{"compound": "amorphous SiO2 with 4.1 OH per nm²", "system": "PH3 adsorbed, 1.45 nm² cell", "method": "ωB97M-V//r2SCAN+rVV10", "remark": "not checked against measurements; one patch of a glass that a learned potential made; the slab has a lower form", "molecular adsorption energy (negative if bound) [eV]": -0.46}
{"compound": "2×1-reconstructed Si(100) slab with both atoms of every dimer singly Cl-terminated", "system": "surface Si atom (bonded to Cl and Si, and to 2 F of the adsorbate; level with the adsorbate-free surface's top heavy atom) beside reacted NF3 (split into N (on Si) and 3 × F (on Si)), coverage = 0.85/nm2", "method": "PBEsol ΔSCF on r2SCAN+rVV10 geometries", "remark": "other products may be lower", "core-level Si 2p3/2 binding energy (from the vacuum level of the adsorbate-free surface, calibrated to one measured line) [eV]": 107.95, "core-level Si 2p3/2 binding-energy shift (relative to the substrate's own line) [eV]": 2.94}
{"compound": "wurtzite AlN", "space_group": "P6_3mc", "system": "(Ca(Al) + V(Al)) complex, minimum-energy geometry along the jump path", "method": "DFT (PBEsol)", "remark": "the pair may not be bound; not checked against measurements", "relaxation volume (charge -4, Fermi level at the valence band top) [Å³]": 17.6, "relaxation volume (charge -4, Fermi level at the conduction band bottom) [Å³]": -8.8}
{"compound": "adsorbed Si3H8 on Co/Si-terminated CoSi(100)", "method": "r2SCAN+rVV10//rev-vdW-DF2", "remark": "the same calculation in rev-vdW-DF2 missed its lab check; an adsorbate has partly split; some starts fell apart, so it may be short-lived; the slab's lower magnetic state isn't used", "adsorption energy (negative if bound) [eV]": -4.01, "formation energy (against SiH4(g) and H2(g)) [eV]": -3.82}
{"compound": "cubic In2O3", "system": "Ca–vacancy pair moving on the In sublattice, path: the lowest for long-range travel, charge -4", "method": "r2SCAN meta-GGA", "remark": "the pair may not be bound; a rival form or path lies close; not checked against measurements", "migration barrier at a hydrostatic volume change of -1.5% [eV]": 2.139, "migration barrier at a hydrostatic volume change of +1.5% [eV]": 2.154, "migration barrier at -2% biaxial strain in the (001) plane in the most favourable orientation [eV]": 1.964, "migration barrier at +2% biaxial strain in the (001) plane in the most favourable orientation [eV]": 1.953, "migration barrier at -1% strain under uniaxial stress along [110] in the most favourable orientation [eV]": 2.095, "migration barrier at +1% strain under uniaxial stress along [110] in the most favourable orientation [eV]": 2.151}
{"compound": "cluster of 5 Cu atoms on the bare monoclinic HfO2(-111) surface", "system": "lowest-energy flat-lying configuration", "method": "r2SCAN+rVV10", "shortest Cu-Cu distance within the cluster [Å]": 2.28, "shortest distance to a surface O atom [Å]": 1.91, "net Bader charge on the cluster [e]": 0.21, "net Hirshfeld spin moment on the cluster [μB]": 0.7, "adhesion energy against the free cluster frozen in this shape (positive if bound) [eV]": 4.86}
{"compound": "gaseous SnMe2(NMe2)", "system": "name: (dimethylamido)dimethyltin", "method": "ωB97M-V without VV10//ωB97X-D3(BJ)", "dipole moment [D]": 0.04}
{"compound": "bimolecular oxidative-addition reaction between Ru(CO)4(g) and CH4(g) producing RuH(CH3)(CO)4(g)", "method": "transition-state theory with Eckart tunneling on r2SCAN-D4//ωB97X-D3(BJ)", "remark": "the same calculation in ωB97M-V missed its lab check on rates; may be far slower at low pressure", "log10 of the rate constant in cm³ molecule⁻¹ s⁻¹ (100 °C, high-pressure limit)": -20.7, "log10 of the rate constant in cm³ molecule⁻¹ s⁻¹ (200 °C, high-pressure limit)": -19.1, "log10 of the rate constant in cm³ molecule⁻¹ s⁻¹ (300 °C, high-pressure limit)": -18.0, "log10 of the rate constant in cm³ molecule⁻¹ s⁻¹ (400 °C, high-pressure limit)": -17.2}
{"compound": "bare Cu(111)", "system": "ordered monolayer of the carboxylic acid C11H5F17O2 (R-COOH → RCOO* + ½ H2, R = 1H,1H,2H,2H-perfluorodecyl), 3.04 molecules per nm², 1 per cell", "method": "r2SCAN+rVV10 on rev-vdW-DF2 geometries", "remark": "not checked against measurements", "reaction energy per molecule (from the uncoated surface and the gas, negative if favourable) [eV]": -1.56, "work function of the uncoated surface [eV]": 4.94}
{"compound": "O at the (20-21)[1-210] symmetric tilt boundary in hexagonal close-packed Ru", "system": "solute coverage 1.39 atoms/nm²", "method": "RPBE", "remark": "the same calculation in r2SCAN missed its lab check", "segregation energy from its most stable site in bulk Ru (negative if bound) (most stable site) [eV]": -1.06}
{"compound": "originally adsorbate-free amorphous InGaZnO4 following an uptake of 3.4 HBr per nm²", "system": "removal of one surface atom as ZnBr2(g), 1.16 nm² slab cell", "method": "RPBE//r2SCAN+rVV10", "remark": "not checked against measurements; a rebuilt layer, which a real surface needn't reach; an upper bound; one patch of a glass that a learned potential made", "removal energy (at the easiest site found, with any ligands taken from the surface) [eV]": 2.30}
{"compound": "t-phase HfO2 (P42/nmc) with 3.12% Sr (cation-site basis) and 1.56% compensating O vacancies (O-site basis)", "system": "polar-phase (111) in-plane lattice, ε_∥ = +1%, this phase in its lowest-energy epitaxial orientation, single quasirandom Hf31SrO63 supercell", "method": "HSE06 on r2SCAN+rVV10 geometries", "remark": "not checked against measurements; the tetragonal cell is distorted, and is tetragonal only on average", "calculated band gap (counting any defect levels) [eV]": 6.0}
{"compound": "wurtzite AlN co-doped with Mg (16.7% of cation sites) and Ta (8.33% of cation sites)", "system": "(0001) film, biaxial strain ε = 0%, one quasi-random cation arrangement in an Al36Mg8Ta4N48 cell", "method": "r2SCAN+rVV10", "remark": "not checked against measurements", "longitudinal sound speed along c at open circuit [km/s]": 8.92}
{"compound": "isolated antimony atom on a free-standing hexagonal BN monolayer with a single boron vacancy", "method": "r2SCAN+rVV10", "remark": "this method missed its lab check; the top is a crossing of two electronic states", "energy relative to the free atom (at the transition state for passing through) [eV]": -1.62, "energy relative to bulk Sb (at the transition state for passing through) [eV]": 1.17, "energy relative to an adatom on the pristine sheet (at the transition state for passing through) [eV]": -1.46}
{"compound": "bare (110) face of RuAl", "system": "surface Ru atom (bonded to 6 Al and 4 Ru, and to Ti and I of the adsorbate; 0.2 Å above the adsorbate-free surface's top heavy atom) beside intact adsorbed TiI4, coverage = 1.00/nm2", "method": "r2SCAN+rVV10", "remark": "partly dissociated, with a bond stretched by over 18%; at best metastable, as a reacted form is lower", "shortest bond length Ru-Al [Å]": 2.50, "longest bond length Ru-Al [Å]": 2.73, "shortest bond length Ru-Ru [Å]": 2.87, "longest bond length Ru-Ru [Å]": 3.18, "bond length Ru-Ti (to the adsorbate) [Å]": 2.38, "bond length Ru-I (to the adsorbate) [Å]": 2.88}
{"compound": "the aqueous equilibrium [As(OH)2(H2O)]⁺ ⇌ [As(OH)3] + H⁺", "method": "r2SCAN-D4/SMD//B3LYP-D4 with no outer waters and a literature proton hydration energy", "remark": "the same calculation in ωB97M-V/SMD missed its lab check; the method's mean absolute error on like measurements is 4.0 log units", "pKa at 25 °C": -9.9}
{"compound": "monoclinic ZrO2", "space_group": "P2_1/c", "system": "Sn(Zr), 1e20 neutral defects per cm³ at 300 K, in the relaxation time approximation", "method": "r2SCAN + T-matrix and Boltzmann transport", "remark": "this method missed its lab check; the host's anharmonic force constants fit less well than usual", "phonon frequency (below which 50% of the heat is carried) [THz]": 2.9, "phonon mean free path (below which 50% of the heat is carried) [nm]": 22}
{"compound": "gas-phase reaction WCl5 + H2 → WHCl4 + HCl", "method": "ωB97M-V//PBE0-D3(BJ)", "remark": "not checked against measurements; spin-orbit coupling is treated only roughly", "activation enthalpy at 298 K (one step, from separated reactants) [kJ/mol]": 109.5, "Gibbs energy of activation at 298 K and 1 bar (one step, from separated reactants) [kJ/mol]": 143, "Gibbs energy of activation at 500 K and 1 bar (one step, from separated reactants) [kJ/mol]": 167, "Gibbs energy of activation at 700 K and 1 bar (one step, from separated reactants) [kJ/mol]": 192}
{"compound": "fluorinated bixbyite Y2O3(111) at a bridging F coverage of 3.1 nm⁻²", "system": "etch step HF(g) → F (on 3 Y) + H (on 1 O) (HF splitting its H-F bond, starting over Y and O), A_cell = 1.94 nm²", "method": "RPBE//r2SCAN+rVV10", "remark": "not checked against measurements", "reaction energy (from the separated reactants to the product) [eV]": -1.83}
{"compound": "amorphous InGaZnO_x (In/Ga/Zn molar ratio 5/1/3)", "system": "O atom (bonded to 2 In and 2 Zn; 2.78 Å from the defect) at interstitial H (charge -1; as H on metal; nearest metals In at 1.8 Å, In at 2.3 Å, In at 2.4 Å, Zn at 2.7 Å and In at 3.4 Å)", "method": "HSE06 on r2SCAN geometries", "remark": "such values missed their lab check; a learned potential made the glass; usually not the lowest form at this charge; includes a lasting rearrangement of the glass", "quadrupole coupling C_Q of ¹⁷O [MHz]": 1.06}
{"compound": "the 180° domain wall on (10-10) in wurtzite CuBr", "system": "the zigzag inversion boundary IDB*", "method": "r2SCAN+rVV10", "remark": "not checked against measurements; small changes of the gap are unreliable", "calculated band gap (of a single domain, on the supercell's k-mesh) [eV]": 0.9, "calculated band gap (with the walls, on the supercell's k-mesh) [eV]": 0.9, "valence band edge relative to a single domain's [eV]": -0.06, "conduction band edge relative to a single domain's [eV]": -0.08}
{"compound": "the reaction SiCl3N(CH3)2* → SiCl2N(CH3)2* + Cl* on Ni/Si-terminated NiSi(111)", "method": "harmonic transition-state theory on rev-vdW-DF2", "remark": "this method missed its lab check on barriers; the saddle is mainly another motion than the bond's breaking", "log10 of the forward rate constant in s⁻¹ (200 °C)": 9.3, "log10 of the forward rate constant in s⁻¹ (300 °C)": 9.8, "log10 of the forward rate constant in s⁻¹ (400 °C)": 10.2, "log10 of the backward rate constant in s⁻¹ (300 °C, per site at unit coverages)": -5.6, "log10 of the reaction probability per collision from the gas (300 °C)": -3.0}
{"compound": "tetragonal ZrAl3", "space_group": "I4/mmm", "system": "(001) slab, outer planes as cut: Al2/Zr/Al/Al2 at depths of 0.0/2.1/2.2/4.3 Å, axes: 4.0 × 4.0 × 17.3 Å", "method": "r2SCAN+rVV10//rev-vdW-DF2", "remark": "not checked against measurements", "surface energy (at mid-range chemical potentials) [J/m2]": 1.8}
{"compound": "gaseous ScH(N(CH3)2)2", "method": "ωB97X-D3(BJ)", "dipole moment [D]": 1.93}